DFT results

We ran r2SCAN on the (110) face of Hf6N5 in C2/m, No. 12 (slab thickness = 4.6 Å) and found that its surface energy γ is 2.33 J m⁻². We ran HSE06 on the (100) face of perovskite strontium hafnium sulfide in Pnma, No. 62 (slab thickness = 3.5 Å) and found that its surface energy γ is 0.92 J m⁻². When the (001) face of Ti2VSi6 in C222, No. 21 (slab thickness = 19.4 Å) is calculated with SevenNet-0 (machine-learned potential), the surface energy γ is 1.41 J m⁻². We ran PBEsol on the (110) face of LaScPd2 in P4/mmm, No. 123 (slab thickness = 4.8 Å) and found that its surface energy γ is 0.93 J m⁻².